formula	system	method	remark	0 K dissociation energy [eV]
gas-phase dissociation Zn(acac)2⁺ → Zn(acac) + acac⁺ (rearranged)	acac: acetylacetonato	ωB97M-V//ωB97X-D3(BJ)	not checked against measurements	4.62
gas-phase dissociation MoO2(OiPr)⁺ → MoO(OiPr) + O⁺	-	ωB97M-V//ωB97X-D3(BJ)	not checked against measurements	11.49
the gas-phase dissociation La(NH2)⁺ → La⁺ + NH2	-	ωB97M-V//ωB97X-D3(BJ)	not checked against measurements; an atom's spin-orbit lowering may be too small	4.29
gas-phase dissociation Hf(OMe)4(AsH3)⁺ (rearranged) → Hf(OMe)4 + AsH3⁺	-	ωB97M-V//ωB97X-D3(BJ)	not checked against measurements	2.50
gas-phase fragmentation reaction [Rh(SiH3)(CO)2]⁺ → [CO]⁺ + Rh(SiH3)(CO)	-	ωB97M-V//ωB97X-D3(BJ)	not checked against measurements	7.94
breakup of the free negative ion TiHF2⁻ into TiF2⁻ and H fragments	-	ωB97M-V//ωB97X-D3(BJ)	not checked against measurements	2.85
gas-phase dissociation WF6(NMe3)⁻ (in loosely held pieces) → WF6⁻ + NMe3	-	ωB97M-V//ωB97X-D3(BJ)	not checked against measurements	0.19
fragmentation pathway [SnF4]⁺ → SnF3 + [F]⁺ (gas phase)	-	ωB97M-V//ωB97X-D3(BJ)	not checked against measurements	7.91
the gas-phase dissociation GaBr3(CO)⁺ → GaBr2(CO) + Br⁺	-	ωB97M-V//ωB97X-D3(BJ)	not checked against measurements	5.24
the gas-phase dissociation HfCl2(NEtMe)⁺ (rearranged) → HfCl2 + NEtMe⁺ (rearranged)	-	ωB97M-V//ωB97X-D3(BJ)	not checked against measurements	2.70
gas-phase dissociation Ru(Me-amd)⁺ → Ru + Me-amd⁺ (rearranged)	Me-amd: N,N'-dimethylacetamidinato	ωB97M-V//ωB97X-D3(BJ)	not checked against measurements; an atom's spin-orbit lowering may be too small	5.40
gas-phase dissociation AlBr3(OMe2)⁺ → AlBr3 + Me2O⁺	-	ωB97M-V//ωB97X-D3(BJ)	not checked against measurements	1.76
PH3 neutral loss (CoCl2(PH3)⁻ → CoCl2⁻, gas phase)	-	ωB97M-V//ωB97X-D3(BJ)	not checked against measurements	0.22
gas-phase dissociation HfH(NMe2)⁺ → Hf(NMe2) + H⁺	-	ωB97M-V//ωB97X-D3(BJ)	not checked against measurements	10.01
fragmentation [SBr]⁺ → [S]⁺ + Br (gas phase)	-	ωB97M-V//ωB97X-D3(BJ)	not checked against measurements	3.50
gas-phase dissociation PHMe⁺ → PMe + H⁺	-	ωB97M-V//ωB97X-D3(BJ)	not checked against measurements	8.14
gas-phase dissociation AcOnBu⁺ (rearranged) → CH3CH2CH2CH2O + CH3CO⁺	parent molecule: butyl acetate	ωB97M-V//ωB97X-D3(BJ)	not checked against measurements	2.21
the gas-phase dissociation CH2NHMe⁻ → CH2=NH + CH3⁻	parent molecule: methylaminomethyl radical	ωB97M-V//ωB97X-D3(BJ)	not checked against measurements; more diffuse functions might bind the anion more; the ion is at best metastable	0.32
the gas-phase dissociation SbCl2Br⁺ → SbClBr + Cl⁺	-	ωB97M-V//ωB97X-D3(BJ)	not checked against measurements	6.20
the gas-phase dissociation SnMe3(OSiMe3)⁻ → SnMe2(OSiMe3) + CH3⁻	-	ωB97M-V//ωB97X-D3(BJ)	not checked against measurements; the ion is at best metastable	2.71
gas-phase dissociation ReO(NMe2)⁺ → ReO⁺ + NMe2	-	ωB97M-V//ωB97X-D3(BJ)	not checked against measurements; a ground state's spin is unsure	5.02
the gas-phase dissociation SnFCl3⁻ → SnFCl2⁻ + Cl	-	ωB97M-V//ωB97X-D3(BJ)	not checked against measurements	1.95
gas-phase dissociation Ni(EtCp)(OH)⁺ → Ni(OH)⁺ + EtCp	-	ωB97M-V//ωB97X-D3(BJ)	not checked against measurements; spin-contaminated	3.96
gas-phase dissociation SiF2(NEt2)⁻ → SiF(NEt2) + F⁻	-	ωB97M-V//ωB97X-D3(BJ)	not checked against measurements	2.90